| Compound | Symmetry | Theory | Remark | Conduction-band effective mass [m0] |
|---|---|---|---|---|
| ordered Mg₀.₇₅Hg₀.₂₅Se₀.₅Te₀.₅ | No. 160 | DFT-r2SCAN | - | 0.13 |
| InCsS₂ | No. 166 | DFT-PBEsol | - | 0.20 |
| hafnium germanate | No. 47 | DFT-PBEsol | - | 0.28 |
| CsNaS | P42/mmc | GAM | - | 0.33 |
| MgGeSbAsO₈ | No. 8 | DFT-r2SCAN | - | 0.36 |
| AlYI₄ | No. 12 | rVV10 | doubtful | 0.83 |
| PtBaSeO₆ | No. 149 | MS1 | - | 1.05 |
| Ga₂BNP₂ | No. 8 | DFT (LDA) | doubtful: the gap is so narrow that the bands may be inverted | 0.35 |
| Al₂Ga₂In₃N₇ | No. 119 | DFT-PBEsol | - | 0.12 |
| ordered SnCdSe₀.₅Te₁.₅ | No. 6 | DFT (LDA) | - | 0.10 |
| ScLiSe₂ | No. 166 | AM05 | - | 0.54 |
| GaKSe₂ | No. 140 | DFT-r2SCAN | - | 0.42 |
| GaYZnSe₂STe | No. 1 | DFT-PBEsol | - | 0.50 |
| SnZnNa₂Se₂S₂ | No. 5 | AM05+U | - | 0.23 |
| ordered Al₀.₅Ga₀.₅Te | No. 8 | LMBJ | - | 0.30 |
| TaSnSbO₆ | No. 5 | DFT-PBEsol | - | 0.43 |